Simulation summary

[hybrid DFT (HSE06)] aluminium nitride (AlN), Ca_{Al}–V_{N}, in its lowest form at each charge (remark: not checked against measurements): lowest eigenvalue of the elastic dipole tensor in charge state +2, with the Fermi level at the VBM (positive for lattice expansion) = 13.3 eV, intermediate principal double-force moment of the defect (elastic dipole, positive = expansive), charge +2, Fermi level at the top of the valence band = 13.8 eV, largest eigenvalue of the defect force-dipole tensor at charge +2, with the Fermi level at the valence band edge (positive when the defect expands the lattice) = 23.8 eV
[DD-r²SCAN] baddeleyite-type hafnium dioxide, Lu_{Hf}–Ti_{Hf}, in its lowest form at each charge (remark: not checked against measurements): lowest eigenvalue of the elastic dipole tensor in charge state -1, with the Fermi level at the VBM (positive for lattice expansion) = -4.1 eV, intermediate principal double-force moment of the defect (elastic dipole, positive = expansive), charge -1, Fermi level at the top of the valence band = 1.3 eV, largest eigenvalue of the defect force-dipole tensor at charge -1, with the Fermi level at the valence band edge (positive when the defect expands the lattice) = 5.1 eV
[DD-r²SCAN] alpha-Al2O3 (R-3c), Tc on Al's site, in its lowest form at each charge (remark: the supercell may bias an open shell's anisotropy; not checked against measurements): lowest eigenvalue of the elastic dipole tensor in charge state -1, with the Fermi level at the VBM (positive for lattice expansion) = 11.0 eV, intermediate principal double-force moment of the defect (elastic dipole, positive = expansive), charge -1, Fermi level at the top of the valence band = 19.8 eV, largest eigenvalue of the defect force-dipole tensor at charge -1, with the Fermi level at the valence band edge (positive when the defect expands the lattice) = 19.8 eV
[hybrid DFT (HSE06)] gallium(III) nitride (GaN), As_{N}–Fe_{Ga}, in its lowest form at each charge (remark: not checked against measurements): lowest eigenvalue of the elastic dipole tensor in charge state -1, with the Fermi level at the VBM (positive for lattice expansion) = 22.6 eV, intermediate principal double-force moment of the defect (elastic dipole, positive = expansive), charge -1, Fermi level at the top of the valence band = 23.3 eV, largest eigenvalue of the defect force-dipole tensor at charge -1, with the Fermi level at the valence band edge (positive when the defect expands the lattice) = 23.8 eV
[DD-r²SCAN] indium(III) phosphide (InP), Mg_{In}–Si_{In}, in its lowest form at each charge: lowest principal value of the force dipole tensor at defect charge q = 0 (positive when it dilates the crystal) = -9.1 eV, P_2 (q = 0), elastic dipole tensor eigenvalue with P_1 ≤ P_2 ≤ P_3 (positive for expansion) = -8.7 eV, P_1 in the 0 charge state (elastic dipole principal values ordered P_1 ≥ P_2 ≥ P_3, positive for dilatation of the crystal) = -8.1 eV
[DD-r²SCAN] gallium(III) arsenide (GaAs), Se_{As}–V_{Ga}, in its lowest form at each charge: lowest eigenvalue of the elastic dipole tensor in charge state -2, with the Fermi level at the VBM (positive for lattice expansion) = -5.8 eV, intermediate principal double-force moment of the defect (elastic dipole, positive = expansive), charge -2, Fermi level at the top of the valence band = -5.8 eV, largest eigenvalue of the defect force-dipole tensor at charge -2, with the Fermi level at the valence band edge (positive when the defect expands the lattice) = -5.2 eV